Within DFT-r2SCAN, rhombohedral CaCu2Al in R-3m is found to have a bulk modulus of 62 GPa.
trigonal Cd2Al2Se3Te2 in P-3m1 ((0001) biaxial strain, ε = +1.5%) was studied in rMS-RPBEl, where its calculated band gap Eg equals 1.27 eV.
monoclinic CdAsI in P21/m ((001) biaxial strain, ε = -3%) was studied in r2SCAN+D3(BJ), where its mean atomic volume equals 32.8 Å³/atom.
monoclinic W4Te5S3 in Cm was studied in r2SCAN+rVV10, where its unit-cell parameter a equals 28.22 Å, its unit-cell parameter b equals 3.392 Å, its unit-cell edge length c equals 5.827 Å, its density equals 8.854 g cm⁻³, its avg. NN distance rNN equals 2.535 Å and its conventional unit cell angle β equals 98.82 degrees.
Within rev-vdW-DF2, cubic BF2 in Fm-3m is found to have a density of electronic states g(E) within roughly 0.2 eV on either side of the Fermi level of 0.720 states/eV per atom, an average vF of 2.051 10⁵ m/s and a structural energy difference relative to the P21/c form of 2184 meV per atom.
FeSn2 in I4/mcm (+4.5% shear strain between [100] and [001]) was studied in WC, where its density of electronic states g(E) within roughly 0.2 eV on either side of the Fermi level equals 0.531 states/eV per atom, its DOS spin polarization near EF equals -21.94 % and its largest on-site spin moment equals 1.550 μ_B. As measured, unstrained FeSn2 (C16 (CuAl2 type), I4/mcm) has an ordered moment of 1.64 μB (for Fe, 5 K).
monoclinic InGaB2P4 in C2 (Amm2 ordering) was studied in DFT-HSE06, where its calculated band gap Eg equals 0.78 eV.
In4Ga3P5As2 in R3m (on the lattice of In4Ga3P5Sb2) was studied in DFT-PBEsol, where its density of electronic states g(E) within roughly 0.4 eV on either side of the Fermi level equals 0.474 states/eV per atom.
trigonal CsAgPtF6 in P312 was studied in DFT-PBEsol, where its bulk modulus equals 24 GPa.
Within PET-OMat-S (machine-learned potential), orthorhombic Y4Sb3Bi in Cmmm is found to have a heat of formation of -1.09 eV per atom.
Within DFT-PBEsol, trigonal TaNbP2 in P3m1 is found to have a heat of formation of -0.15 eV per atom.
rhombohedral Cs6BiSbSe6 in R3m (in the unit cell of Cs6BiSbTe6) was studied in DFT-r2SCAN, where its avg. NN distance rNN equals 3.056 Å and its average distance from the Se site to the atoms in its nearest-neighbour shell equals 2.629 Å.